Computed values

crystal & space group & system & theory & remark & result & expt. \\
\hline
HfZr2NbN4 & R3m & (11-20) surface, 7.9 Å film & r²SCAN+SOC & - & work function 3.2 eV & - \\
Ni2Au3CuSn6 & #162 & silver-on-gold substitution (next to 2 Ni and 6 Sn), sublattice concentration 1/9 & GGA-PBEsol & - & density of states within about 0.4 eV of the Fermi level 0.406 states/eV per atom & - \\
PdPtAuZn & #139 & - & LDA & - & density of states within about 0.4 eV of the Fermi level 0.383 states/eV per atom & - \\
HgGa4Sb4Te & #160 & bismuth-on-antimony substitution (site 3 of 4), sublattice concentration 1/16 & rVV10 & doubtful: it includes the strain energy of another functional's geometry & substitution energy 0.4 eV & - \\
TiMnCu4Ga2 & #123 & - & PBEsol+DMFT & - & largest lasting moment of a d shell in the paramagnet 3.432 μB; largest instantaneous moment of a d shell 3.584 μB & - \\
Ti2Pt2Pd (100) & #127 & 3.6 Å slab & GGA-PBEsol & - & density of states within about 0.2 eV of the Fermi level 1.520 states/eV per atom & - \\
Ti3CrTe8 & #166 & - & PBEsol+DMFT & - & largest lasting moment of a d shell in the paramagnet 3.374 μB; largest instantaneous moment of a d shell 3.598 μB & - \\
MoCo3 & #59 & - & HSE & - & calculated band gap 0.0 eV & - \\
Ti5In4Ga (110) & #123 & 6.2 Å slab & HSE & doubtful: it includes the strain energy of another functional's geometry & surface energy 1.5 J/m2 & - \\
CrCuAl & #129 & gallium-on-aluminum substitution, sublattice concentration 1/8 & r²SCAN & - & substitution energy 0.4 eV & - \\
Zr2InAl & I-4m2 & (100) surface, 10.4 Å film & HSE12s & - & work function 3.8 eV & - \\
RbK2P & #225 & - & MS1 & - & mean electron mass 0.21 m_e & - \\
Cu2ZnGeS2Se2 (010) & #31 & 13.2 Å slab & LDA & - & electron affinity 4.6 eV & - \\
Sr5LuO12 & #8 & two solute atoms near each other & GGA-PBEsol & - & shortest distance between the two Lu atoms 2.991 Å & - \\
Cd2SSe & P-1 & Cl substituting for S (site 1 of 2), 1 in 9 & GGA-PBEsol & - & lattice constant a 3.904 Å; lattice constant b 7.822 Å; lattice constant c 8.753 Å; mean distance from the doped site to its 6 nearest neighbours 2.868 Å; change in volume per atom 0.654 % & - \\
Au3Sn2 (010) & #43 & 10.4 Å slab & LDA & doubtful: it includes the strain energy of another functional's geometry & surface energy 0.6 J/m2 & - \\
VMoMnFeAl & #160 & neutral manganese monovacancy, 35-atom supercell & HSE12 & - & density of states within about 0.4 eV of the Fermi level 0.381 states/eV per atom & - \\
Al5As4Sb & #8 & neutral antimony monovacancy, 50-atom cell, chemical potentials of the pure elements & r²SCAN & - & defect formation energy 3.2 eV & - \\
MgTa2Se3S & #31 & - & r²SCAN & - & mean electron mass 0.59 m_e & - \\
Ru2RhCoAl4 & #160 & nickel-on-ruthenium substitution (8-fold site), sublattice concentration 1/8 & HSE & - & density of states within about 0.4 eV of the Fermi level 0.201 states/eV per atom & - \\
WCo3Al2 (110) & #123 & 3.9 Å slab & PBEsol+SOC & doubtful: it includes the strain energy of another functional's geometry & surface energy 2.7 J/m2 & - \\
In2Al3As3Sb2 & #44 & - & GGA-PBEsol & - & calculated widest gap near the Fermi level 0.329 eV; calculated gap between filled and empty levels 0.329 eV & - \\
Ge2ZnO2Cl2 & #2 & - & SCAN0 & - & calculated band gap 4.4 eV & - \\
Sn2InSbTe5 & #36 & atomically thin sheet, number of layers: 2 & rVV10 & - & cleavage energy 0.8 J/m2 & - \\
SrTe3 & #113 & - & HSE & - & calculated smallest direct gap 1.276 eV & - \\
Pb2CdSSe2 (010) & #44 & 8.9 Å slab & HSE & doubtful: it includes the strain energy of another functional's geometry & surface energy 0.2 J/m2 & - \\
LaAu6 & C2/c & (001) surface, 8.9 Å film & HSE & - & work function 4.7 eV & - \\
TiNbCo4Al2 & #115 & neutral antisite aluminum on the titanium sublattice, 32-atom cell, chemical potentials of the pure elements & HSE & doubtful: it includes the strain energy of another functional's geometry & defect formation energy -0.3 eV & - \\
tetragonal SrTiO3 & - & - & WC & doubtful: it includes the strain energy of another functional's geometry & energy of formation -3.3 eV/atom & SrTiO3 (cubic, Pm-3m): formation enthalpy = -3.4631 eV/atom (298 K) \\
AuAgIn & P3m1 & Pb substituting for In (site 4 of 4), 1 in 16 & PET-OMat-S (machine-learned potential) & - & substitution energy 0.4 eV & - \\
hexagonal CsVCl3 (11-20) & #194 & 7.2 Å slab & HSE & not the ground state & calculated band gap 3.0 eV & - \\
TlCNS (010) & #57 & 13.3 Å slab & GGA-PBEsol & - & surface energy 0.1 J/m2 & - \\